DFT results

| Crystal | Space group | Case | Theory | Remark | Formation energy per atom [eV/atom] | observed |
|---|---|---|---|---|---|---|
| monoclinic CaY$_2$Te$_3$Se | Pm | - | PET-OMat-S (machine-learned potential) | - | -1.60 | - |
| Hf2Pt5NiSi8 | Pm | - | LDA | doubtful: it includes the strain energy of another functional's geometry | -0.54 | - |
| Cd2Hg2Mg3ZnSe8 | Cm | - | PBEsol | doubtful: it includes the strain energy of another functional's geometry | -0.71 | - |
| monoclinic In$_2$SeS | Pm | ultrathin sheet, layer number N = 1 | r²SCAN+D3(BJ) | - | -0.65 | - |
| cubic NaBaPbReO$_6$ | F-43m | - | PBEsol | - | -1.89 | - |
| hexagonal InGaO$_3$ | P6$_3$/mmc | - | PBEsol | - | -1.82 | - |
| cubic InAs | Pa-3 | - | MACE-MPA-0 (machine-learned potential) | - | -0.14 | InAs (F-43m): formation enthalpy -58.6 kJ/mol, or -0.304 eV/atom (298 K) |
| monoclinic Mg$_2$CdCu$_3$O$_6$ | Cm | - | MACE-MPA-0 (machine-learned potential) | - | -1.34 | - |
| MgSc2Al | Fm-3m | - | SevenNet-l3i5 (machine-learned potential) | - | -0.27 | - |
| orthorhombic Ni$_2$AlAs | Pmc2$_1$ | - | MACE-MPA-0 (machine-learned potential) | - | -0.39 | - |
| 1T-SnSe$_2$ | P-3m1 | ultrathin sheet, layer number N = 1 | r²SCAN+rVV10 | doubtful: it includes the strain energy of another functional's geometry | -0.38 | - |
| tetragonal Bi$_2$OSe$_2$ | P4/nmm | - | PBE | doubtful: it includes the strain energy of another functional's geometry | -0.63 | - |
| MgCd2ZnS4 | P3m1 | - | PBE | doubtful: it includes the strain energy of another functional's geometry | -0.85 | - |
| monoclinic SnGe$_4$Se$_2$Te$_3$ | Cm | - | rSCAN | doubtful: it includes the strain energy of another functional's geometry | -0.10 | - |
| HfZrSi2 | P21/m | - | WC | doubtful: it includes the strain energy of another functional's geometry | -0.94 | - |
| Cs2Ni2PdSe4 | C2/m | - | LDA | doubtful: it includes the strain energy of another functional's geometry | -0.66 | - |
| Pb$_2$Ge$_2$SSe$_2$Te | - | ultrathin sheet | SevenNet-l3i5 (machine-learned potential) | - | -0.25 | - |
| tetragonal BiOCl | P4/nmm | sheet, 1 layer | r²SCAN+D4 | doubtful: it includes the strain energy of another functional's geometry | -1.45 | - |
| WMoGe2Si2 | C2/m | - | PET-MAD-S 1.6 (machine-learned potential) | - | -0.15 | - |
| monoclinic HfZr$_3$Se$_7$S | C2 | - | PET-OMAD-S (machine-learned potential) | - | -1.24 | - |
| hexagonal V$_4$Sn$_3$GeH$_4$ | P-6m2 | - | PBEsol | - | -0.09 | - |
| ZnO | - | - | PBEsol | - | -1.46 | formation enthalpy -348.28 kJ/mol (298.15 K) |
| orthorhombic PtPdSi$_2$ | Pmc2$_1$ | - | WC | doubtful: it includes the strain energy of another functional's geometry | -0.65 | - |
| monoclinic Sn$_3$SiGe$_2$O$_{12}$ | P2 | - | PBEsol+D3(BJ) | doubtful: it includes the strain energy of another functional's geometry | -1.75 | - |